First-principles data

crystal  theory  remark  Ta_Rh–V_Rh pair migration barrier along [310] [eV]  Ta_Rh–V_Rh pair migration barrier along [-130] [eV]
Ta diffusion along the Σ5 (001) twist grain boundary in fcc Rh  GGA-PBEsol  the same calculation in r2SCAN missed its lab check  0.74  0.74